Simulation summary

Compound & System & Method & Remark & Result \\
\hline
SiH$_4$ on a Si(100)-(2×1) slab whose dimers each hold one OH and one H, with all OH on the same side of the row & molecularly adsorbed at 0.85 per nm² & r2SCAN+rVV10 & - & net Bader charge of the adsorbate 0.01 e; adsorption-induced change in vacuum level, ΔE$_{vac}$ 0.05 eV \\
bare Mo(110) & reaction [C4H7O]* + MoCl5 → Cl* + [C4H7O]MoCl4* at a full inhibitor layer of butanal (bound by butanal → C4H7O* + ½ H2; 5.9 per nm²), less one molecule per cell,, 1.54 nm² cell, gas at 10 Pa & transition-state theory on optB88-vdW//r2SCAN+rVV10 & not checked against measurements; each molecule is taken to wait as the bound ion; from a constrained structure, not a true saddle; the adsorbed precursor is ionized, so this holds only at about one per cell; the product can fall back, so it assumes a further step that takes 1 s; the rate leaves out the wait in a deeper state, so may be far too fast; the top may be a constrained point on the way into the layer; with estimated vibrations & log10 of net reaction events per site per second at 250 °C, disregarding competing reactions -0.7; log10 of net reaction events per site per second at 400 °C, disregarding competing reactions -2.2; log10 of net reaction events per site per second at 550 °C, disregarding competing reactions -4.4 \\
beta-gallium(III) oxide & $\mathrm{Li_{Ga}}$, Ga site in a shell of 4 O, mean radius 1.84 Å, charge states +1 and 0 with net moments of 3 μB and 2 μB respectively, the 0 state being metastable & HISS & the spin is unsure; the host also self-traps holes; from an extrapolated curve; such barriers missed their lab check, and real ones can be far lower & classical hole-capture energy barrier from the crossing of the configuration-coordinate curves, initial charge 0 0.02 eV \\
Y-doped wurtzite GaN with Y on 33.3% of cation sites & (0001) film, biaxial strain ε = +3%, one quasi-random cation arrangement in a Ga$_{32}$Y$_{16}$N$_{48}$ cell & r2SCAN & not checked against measurements & static relative permittivity ε$_r$ normal to c at constant strain 12.93; ε$_{33}$^S (static) 17.06 \\
InGaZnO$_4$ (amorphous) & Ga atom (bonded to 5 O; to 4 O without the defect; 3.57 Å from the defect) at interstitial H (charge -1; as H on metal; nearest metals Zn at 1.7 Å, Ga at 1.7 Å, Ga at 3.1 Å, In at 3.4 Å and In at 3.4 Å) & LAK on r2SCAN geometries & such values missed their lab check; a learned potential made the glass; usually not the lowest form at this charge; includes a lasting rearrangement of the glass & ⁷¹Ga quadrupolar coupling constant C_Q -15.3 MHz \\
gas-phase ligand-exchange reaction CrO$_2$Cl$_2$ + Al(CH$_3$)$_3$ → CrO$_2$(CH$_3$)Cl + Al(CH$_3$)$_2$Cl & - & ωB97X-D3(BJ) & - & ΔS‡ (298 K, 1 bar, singlet path, vs. separated reactants) -194.5 J/(mol K); ZPE(TS) − ΣZPE(isolated reactants) for the singlet path 6.8 kJ mol⁻¹ \\
amorphous In-Ga-Zn oxide (In:Ga:Zn = 1:2:1) & Ga atom (bonded to 5 O; to 4 O without the defect; 2.58 Å from the defect) at interstitial H (charge -1; as a hydroxyl; nearest metals Ga at 2.5 Å, Ga at 2.6 Å, Zn at 2.6 Å, In at 2.8 Å and Ga at 2.8 Å) & LAK on r2SCAN geometries & such values missed their lab check; a learned potential made the glass; it may ionize in a larger cell; metals trap two of the electrons, and in HSE06 such forms are almost never as stable as charge +1; the sign means little, as η is near 1 & ⁷¹Ga quadrupolar coupling constant C_Q 16.4 MHz \\
amorphous-phase HfF$_4$ & reaction Hf(HCOO)3* + F* → Hf vacancy + HfF(HCOO)3(g) at a top Hf atom (originally bonded to 6 F), cell area 1.39 nm² & RPBE//r2SCAN+rVV10 & not checked against measurements; one site of one small amorphous model & desorption energy (E$_{des}$) of the etch product 0.74 eV \\